First-principles data

We ran transition-state theory on rev-vdW-DF2//r²SCAN+rVV10 on the reaction C2H5S* → C2H5* + S* at a full inhibitor layer of diethyl sulfide (bound by Et2S → C2H5S* + C2H5*; 2.5 per nm²) on clean Ru(0001) (1.57 nm² periodic slab model) (remark: r2SCAN+rVV10 missed its lab check on layers' densities and losses; with estimated vibrations) and found that its Arrhenius E_a,fwd at 250 °C is 0.50 eV, its decadic logarithm of the rate constant for the forward step in s⁻¹ at 250 °C is 8.4 and its log10(r_fwd / s⁻¹) per site at 250 °C, reverse reaction neglected is 8.4.
We ran transition-state theory on optB88-vdW//r²SCAN+rVV10 on the reaction F* + Hf(NMe2)4 → NMe2* + HfF(NMe2)3 (Hf(NMe2)4 = tetrakis(dimethylamido)hafnium) on amorphous HfO2 with 6.7 F per nm² (1.19 nm² cell, gas at 10 Pa) (remark: r2SCAN+rVV10 missed its lab check on sticking probabilities; crowded by its periodic images; one patch of a glass that a learned potential made; the slab has a lower form) and found that its Arrhenius activation energy referenced to the adsorbed state at 250 °C is 0.58 eV, its log10 of the forward rate constant from the adsorbed state (s⁻¹) at 250 °C is 6.9, its common logarithm of the rate coefficient for the reverse process (per second) at 250 °C is 9.5 and its log10(r_fwd / s⁻¹) per site at 250 °C, reverse reaction neglected is 4.1.
When tricarbonyl(1,3-cyclohexadiene)ruthenium adsorbed on a full inhibitor layer of pyridine (bound by pyridine → C5H4N* + ½ H2; 4.7 per nm²), less one molecule per cell, on clean Cu(111) (supercell area 1.48 nm², p_gas = 10 Pa) is calculated with transition-state theory on r²SCAN+rVV10 (remark: not checked against measurements; with estimated vibrations), the lg θ_eq for molecular adsorption at 250 °C, with no reactions considered is -8.5.
We ran r²SCAN+rVV10 on the reaction MoCl5 → MoCl4* + Cl* at a full inhibitor layer of acetone (bound by acetone → C3H5O* + ½ H2; 3.4 per nm²), less one molecule per cell, on TiN (100), bare (1.78 nm² periodic slab model) (remark: not checked against measurements; from a constrained structure, not a true saddle) and found that its transition-state energy referenced to the reactants at infinite separation is -3.38 eV, its E_TS − E_IS, with the adsorbed state as initial state (IS) is 0.95 eV and its E_TS(inhibited) − E_TS(uninhibited), each at its best site is 2.25 eV.